{"formula": "Sr2PoTe4", "sg": "Cmmm", "xc": "r2SCAN+rVV10", "calculated density [g/cm3]": 5.24, "energy of cohesion [eV/atom]": 3.45}
{"formula": "Co2Fe3VO8", "sg": "C2/m", "xc": "r2SCAN+U", "calculated density [g/cm3]": 5.20, "energy relative to the most stable decomposition products [meV/atom]": 5}
{"formula": "NiIrPS3", "sg": "P21", "xc": "r2SCAN+rVV10", "calculated density [g/cm3]": 6.92, "energy relative to the most stable decomposition products [meV/atom]": 89, "energy of cohesion [eV/atom]": 4.80}
{"formula": "YGaAl", "sg": "P-6m2", "xc": "r²SCAN", "calculated density [g/cm3]": 4.80, "energy of cohesion [eV/atom]": 4.17, "N(E_F) [per eV per atom]": 0.402}